Simulation summary

| Compound | Space group | Case | Functional | Remark | γ_surf [J m-2] |
|---|---|---|---|---|---|
| (0 1 0)-oriented Sc₂SbBi surface | Pbcm, no. 57 | 3.6 Å slab | r2SCAN+SOC | doubtful: it includes the strain energy of another functional's geometry | 0.74 |